* a free-standing (101) film of 6 cation layers cut from polar orthorhombic (Pca21) HfO2, polar axis c, with 1 × (OH⁻ added on the positive face and H⁺ added on the negative face) per 36 Å² cell: r2SCAN+rVV10 (remark: not checked against measurements) interlayer spacing between cation layers 1 and 2 (numbered from the positively polarized surface) 1.633 Å, interlayer spacing between cation layers 2 and 3 (numbered from the positively polarized surface) 1.850 Å, interlayer spacing between cation layers 3 and 4 (numbered from the positively polarized surface) 1.796 Å, interlayer spacing between cation layers 4 and 5 (numbered from the positively polarized surface) 1.910 Å, interlayer spacing between cation layers 5 and 6 (numbered from the positively polarized surface) 1.608 Å
* slab model of the orthorhombic Pca21 ZrO$_2$ (111) surface (free-standing, 5 cation layers), c-axis polarization, 46 Å² cell, 1 H$_2$O added to each surface, 1 H⁺ relocated from the positively poled to the negatively poled surface: r2SCAN+rVV10 (remark: not checked against measurements) interlayer spacing between cation layers 1 and 2 (numbered from the positively polarized surface) 2.976 Å, interlayer spacing between cation layers 2 and 3 (numbered from the positively polarized surface) 2.959 Å, interlayer spacing between cation layers 3 and 4 (numbered from the positively polarized surface) 2.967 Å, interlayer spacing between cation layers 4 and 5 (numbered from the positively polarized surface) 2.965 Å
* free-standing (010) slab of antipolar orthorhombic (Pbca) Hf$_{0.5}$Zr$_{0.5}$O$_2$ with 4 cation layers, indexed with a = 10.0 Å, b = 5.2 Å, c = 5.1 Å, alternating Hf/Zr layers, no adsorbates: r2SCAN+rVV10 (remark: not checked against measurements) interlayer separation Δz between cation planes 1 and 2 (plane 1 at the surface, two-face average) 2.500 Å, interlayer separation Δz between cation planes 2 and 3 (plane 1 at the surface, two-face average) 2.648 Å